Calculated properties

4H-carborundum, Au at an interstitial site (Au<sub>i</sub>), 4H polytype, charge -1, on the Si site with 4 C at 1.88 to 1.89 Å, atom: C with 3 Si at 1.81 to 1.82 Å and 1 Au at 2.07 Å, 2.1 Å from the defect / PBEsol ΔSCF on r2SCAN geometries (remark: such values missed their lab check) / C 1s XPS chemical shift vs. the equivalent site in the defect-free crystal: -1.12 eV / ΔE<sub>B</sub>(C 1s) relative to the perfect-crystal C site average: -1.14 eV
OH-terminated amorphous SiO<sub>2</sub> (4.1 OH nm⁻²), C atom (bonded to 2 H, O and C; one of 4 alike) of intact adsorbed Hf(OEt)4, adsorption density 0.34 nm⁻² / PBEsol ΔSCF on r2SCAN+rVV10 geometries (remark: not checked against measurements; one small patch, and a learned potential made the glass; the surface is metastable, as it has a lower form; at best metastable, as a reacted form is lower) / core-level C 1s binding-energy shift (relative to C bonded to 2 H, O and C in gaseous Hf(OEt)4): 0.00 eV
bare Rh(111), C atom (in CH3; bonded to 3 H, and to 2 Rh of the surface) of the adsorbed product of the step AlMe3 → AlMe2* + Me*, coverage 1.01 per nm² / RPBE ΔSCF on r2SCAN+rVV10 geometries (remark: not checked against measurements; the product may have lower forms) / ΔBE(C 1s) vs. C bonded to 3 H and Al in AlMe3(g) (adsorbate-free surface work function added): -0.57 eV
β-Si<sub>3</sub>N<sub>4</sub>(0001) slab terminated by 6.0 NH<sub>2</sub> and 6.0 NH per square nanometer of surface, C atom (in C8H21N3Ta; bonded to 2 H, N and C; one of 2 alike) of the adsorbed product of the step N-Ta(NtBu)(NEt2)2* + NH3 → N-Ta(NtBu)(NH2)(NEt2)* + HNEt2 (earlier: Ta(NtBu)(NEt2)3 binds at N-H and loses NEt2 as HNEt2), adsorption density 0.67 nm⁻² / HSE06 ΔSCF on r2SCAN+rVV10 geometries (remark: not checked against measurements; the product may have lower forms) / core-level C 1s binding-energy shift (relative to C bonded to 2 H, N and C in gaseous Ta(NtBu)(NEt2)3, a mean over 6 such atoms): -0.73 eV